Computed values

FeNb2Se4 in #8 by DFT-r2SCAN → maximum magnetic moment on an individual atom 3.04 μ_B, spontaneous magnetization 0.06 T, abs(P(EF)) 38 %